Simulation summary

Formula & Case & Theory & Centre-to-ligand Pd–Cl distance [Å] & Shortest Pd–C bond length (central atom to ligand) [Å] & Longest center-to-ligand Pd–C distance [Å] & Cl-Pd-Cl bond angle [degrees] & Cl-Pd-cod angle [degrees] \\
\hline
gaseous PdCl2(cod)⁺ & doublet, cation of: dichloro(1,5-cyclooctadiene)palladium & ωB97X-D3(BJ) & 2.292 & 2.190 & 2.208 & 67 & 146 \\